Computed values

B11 TiAu [P4/nmm], +0.8% uniaxial strain along [001] by r²SCAN => average lateral strain -0.314 %
LaNiGa3 [I4mm], +0.75% uniaxial strain along [001] by r²SCAN => average lateral strain -0.259 %